Simulation summary

Calculations on TaBSe (R-3m) with optB86b-vdW yield a near-Fermi-level density of states (DOS, window half-width ≈ 0.4 eV) of 0.201 states/eV per atom. Calculations on a neutral vanadium-on-sulfur antisite defect (4-fold site) in V4PS8 (F-43m) (26-atom cell) with DFT-PBEsol yield a near-Fermi-level density of states (DOS, window half-width ≈ 0.4 eV) of 0.622 states/eV per atom, a spin polarization near EF of -0.67 %, a total magnetization of the cell of 1.57 μB and a largest on-site spin moment of 0.317 μB.